Simulation summary

We ran r2SCAN+rVV10 on a surface Mo atom (bonded to 10 Mo, and to F of the adsorbate; level with the adsorbate-free surface's top heavy atom; one of 3 alike) beside adsorbed atomic F on adsorbate-free Mo(110) (adsorbed at a surface density of 0.89 × 10¹⁴ per cm²) and found that its minimum Mo–Mo bond length is 2.65 Å, its maximum Mo–Mo bond length is 3.16 Å and its r(Mo_surf–F_ads) is 2.29 Å.